DFT results

Formula & Symmetry & System & Method & Remark & Highest zone-center phonon frequency [cm-1] \\
\hline
AlTiCo & I4mm & - & MACE-MPA-0 (machine-learned potential) & without LO-TO splitting & 295 \\
Si2N2O & Cmc21 & +2% uniaxial strain along [100], other dimensions held & PBE & without LO-TO splitting & 1007 \\
rock-salt hafnium(III) nitride & Fm-3m & using the ScN cell parameters & PBEsol & without LO-TO splitting & 524 \\
ZrS2 (zirconium disulphide) & - & sheet, uniaxial strain of +4.8% in the sheet plane, transverse to the shortest primitive vector, no Poisson relaxation & PBEsol & without LO-TO splitting & 325 \\